Compound & Space group & System & Theory & Cr site moment, m(Cr) [μB] \\
\hline
V2AlC & P63/mmc & Cr on V's site & RPBE on r2SCAN geometries & 0 \\